| formula | symmetry | system | functional | remark | result |
|---|---|---|---|---|---|
| oxygen vacancy in amorphous indium–gallium–zinc oxide (In:Ga:Zn atomic ratio 1:1:2) | - | S4 (162-atom structural model) | DD-PBE0 | a learned potential made the glass; not checked against measurements | (+2/0) charge transition level below the conduction band minimum, between the most stable site of each charge state 0.52 eV |
| 2H-WS$_{2}$:Cl (P63/mmc, 6.25% S-site substitution, [Cl] = 2.3×10²¹ cm⁻³) | - | layered bulk, periodic dopants (q = 0), undoped r2SCAN+rVV10 cell, w/o SOC | LAK on r²SCAN+rVV10 geometries | not checked against measurements; dopant states pin the Fermi level, so the carrier count is an estimate | total moment μ$_{tot}$ per dopant 0.50 μB; magnetic moment of the chlorine atom 0.03 μB; magnetic moment on the atoms neighboring Cl 0.48 μB |
| gas-phase TS for protolytic formation of HfCl$_{3}$I from HfCl$_{4}$ and HI with release of HCl | - | reaction path with 2S+1 = 1 | ωB97X-D3(BJ) | - | Hf-Cl distance (breaking bond) 2.54 angstrom; MBO of the breaking Hf–Cl bond 0.65; H-I distance (breaking bond) 1.86 angstrom; MBO of the breaking H–I bond 0.51; length of the forming Hf–I bond 2.92 angstrom; BO_Mayer(Hf–I) of the forming bond 0.59 |
| a-SiO$_{2}$ (4.1 OH/nm²) | - | reaction [C8H11O2Si]* + Mo(CO)6 → [C8H11O2Si]Mo(CO)5* + CO at a full inhibitor layer of trimethoxy(phenyl)silane (bound by SiPh(OMe)3 + H* → SiC8H11O2* + CH4O; 2.1 per nm²), 1.45 nm² supercell, gas pressure 10 Pa | transition-state theory on rev-vdW-DF2//r²SCAN+rVV10 | not checked against measurements; one patch of a glass that a learned potential made; the slab has a lower form; with estimated vibrations | log10 of the site-normalised net rate (s⁻¹) at 150 °C, parallel reactions not considered -9.3; log10 of the site-normalised net rate (s⁻¹) at 250 °C, parallel reactions not considered -7.4; log10 of the site-normalised net rate (s⁻¹) at 350 °C, parallel reactions not considered -6.1 |
| RuO(cymene) adsorbed on Ru(0001) | - | cymene: p-cymene | rev-vdW-DF2 | - | Bader charge on the adsorbate (net) -0.38 e; work function change upon adsorption at one adsorbate per 1.59 nm² -1.09 eV; highest adsorbate normal-mode frequency (harmonic approximation) 3105 1/cm |
| reaction Hf(Cp)* → Hf(cyclo[CCHCHCHCH])* + H* on Si-terminated HfSi(210) (axes b < c < a) | - | - | RPBE//rev-vdW-DF2 | this method puts whole depositions too far uphill | reaction energy with each species adsorbed separately 0.77 eV |
| ligand-transfer intermediate in the gas-phase reaction Al(CH$_{3}$)$_{3}$ + AlI$_{3}$ → Al(CH$_{3}$)$_{2}$I + Al(CH$_{3}$)I$_{2}$ | - | on the singlet surface, new bonds made with the old ones still present | ωB97X-D3(BJ) | - | Al–C separation for the bond that undergoes scission in the reaction 2.17 angstrom; Al–C Mayer BO (bond cleaved in the reaction) 0.50; Al–I separation for the bond that undergoes scission in the reaction 2.58 angstrom; Al–I Mayer BO (bond cleaved in the reaction) 0.76; Al–I separation for the bond created by the reaction 2.66 angstrom; MBO(Al–I) for the bond formed during the reaction 0.58 |
| addition reaction MoOF$_{4}$ + SiH$_{4}$ → MoH(SiH$_{3}$O)F$_{4}$ in the gas phase | - | - | CCSD(T)//ωB97X-D3(BJ) | not checked against measurements; its basis overbinds saddles with such heavy atoms, so the barrier is probably too low | enthalpy of the singlet transition state relative to the separated reactants at 298 K 141.5 kJ mol⁻¹ |
| a-In-Zn-O (cation ratio In:Zn = 5:1) | - | O atom (neighbours In at 2.10 Å (which has 5 O), In at 2.13 Å (5 O), In at 2.14 Å (5 O), Zn at 2.41 Å (5 O); 2.88 Å from the defect) at an O vacancy holding one H (charge +1; as H on metal; the missing O was bonded to 4 In; nearest metals In at 2.0 Å, In at 2.2 Å, In at 2.8 Å, In at 3.0 Å and In at 3.6 Å) | LAK on r²SCAN geometries | such values missed their lab check; a learned potential made the glass | NQCC C_Q for ¹⁷O 4.97 MHz; quadrupole asymmetry parameter η 0.54 |
| A-La$_{2}$O$_{3}$ | - | H-H pair (H$_{\mathrm{i}}$–H$_{\mathrm{i}}$), charge -1, spin 1/2, about C2 symmetry, nucleus: La with 7 O at 2.35 to 2.74 Å, 4.8 Å from the atom with the most spin, mean of 2 alike | DD-PBE0 on HSE06 geometries | this charge is never the stable one; the isotropic part lacks core polarization | isotropic part of the ¹³⁹La hyperfine tensor 22.2 MHz; b(¹³⁹La) (A∥ = a$_{iso}$ + 2b) 3.56 MHz |
| a-In-Zn-O (cation ratio In:Zn = 1:1) | - | O atom (neighbours Zn at 2.05 Å (which has 4 O), In at 2.13 Å (5 O), In at 2.13 Å (5 O), In at 2.14 Å (6 O); 2.67 Å from the defect) at an O vacancy (charge 0; the missing O was bonded to 3 In and 1 Zn; nearest metals Zn at 1.9 Å, In at 2.1 Å, In at 2.2 Å, In at 2.7 Å and Zn at 3.3 Å), broadened by 1 eV, energy scale aligned to the experimental peak of ZnO | LAK with a full core hole on r²SCAN geometries | not checked against measurements; a learned potential made the glass; the structure isn't a minimum in HSE06; it may ionize in a larger cell | σ$_{peak}$ (O K-edge absorption, 1st of 2 peaks) 0.99 Mb; X-ray absorption cross-section σ at the 2nd of 2 O K-edge peaks 0.33 Mb |
| loss of Cl⁻ from gaseous InH$_{2}$Cl⁻ to give InH$_{2}$ | - | - | ωB97M-V//ωB97X-D3(BJ) | not checked against measurements | 0 K dissociation energy 1.68 eV |
| monoclinic HfO$_{2}$ | - | interstitial N (N$_{\mathrm{i}}$), μ$_{tot}$(q = +2) = 1 μB, μ$_{tot}$(q = +1) = 0 μB | r²SCAN | other motions may carry the capture; from an extrapolated curve; such barriers missed their lab check, and real ones can be far lower | Marcus barrier for conduction-band electron capture by the +2 charge state 0.33 eV |
| polar orthorhombic (Pca21) Hf0.5Zr0.5O2 | - | (111) film at -3% biaxial strain, one quasi-random Hf16Zr16O64 cell, single domain, axis 1 the long one and 3 along the polarization as counted from fluorite | GGA-PBEsol | not checked against measurements | piezoelectric charge constant d$_{33}$,f of a clamped film, perpendicular to the film plane -3.89 pm/V |
| loss of H⁺ from [Ce(H$_{3}$SiO$_{4}$)(H$_{2}$O)$_{7}$]²⁺ to form [Ce(H$_{3}$SiO$_{4}$)(OH)(H$_{2}$O)$_{6}$]⁺ in aqueous solution | - | ligand, in any protonation state: silicate | LC-ωPBE-D3(BJ)/SMD//B3LYP-D4 with no outer waters and a literature proton hydration energy | the same calculation in ωB97M-V/SMD missed its lab check; the method's mean absolute error on like measurements is 4.1 log units | acid dissociation constant (pKa) at 25 °C 11.7 |
| rutile SnO$_{2}$ | P4$_{2}$/mnm | substitutional Ti impurity at the Sn site (TiSn), defect charge q = 0, n$_{def}$ = 1 × 10^20 cm^-3, orientation-averaged | r²SCAN + T-matrix and Boltzmann transport | this method missed its lab check | lattice thermal conductivity (LTC) at T = 200 K 67.8 W/(m K); lattice thermal conductivity (LTC) at T = 400 K 30.6 W/(m K); lattice thermal conductivity (LTC) at T = 600 K 19.7 W/(m K) |